HSE06 band edges on the r²SCAN+rVV10 line-up gives the TiN/o-Hf$_{0.5}$Zr$_{0.5}$O$_2$/TiN stack in short circuit ((001)-oriented Pca2_1 film, N-terminated (111) electrodes) (8 cation planes (ordered alloy), rock-salt TiN under strain to fit the film, abrupt single-domain interfaces, polarization taken relative to cubic fluorite, top interface missing 1/2 O per outermost cation, polarized away from the top interface) (remark: this method missed its lab check) an electron barrier (interface that the polarization points away from) of 2.87 eV, an electron barrier (interface that the polarization points toward) of 4.74 eV, a hole barrier (interface that the polarization points away from) of 2.97 eV and a hole barrier (interface that the polarization points toward) of 1.10 eV.